## a-InGaZnO4 (low density, 5.24 g/cc), In atom (bonded to 5 O at 2.06 to 2.36 Å), quenched sample no. 3, free of defects
LAK on r2SCAN geometries results
remark: such values missed their lab check, which had only other elements; a learned potential made the glass
¹¹⁵In quadrupole coupling C_Q (eQV_zz/h): 210 MHz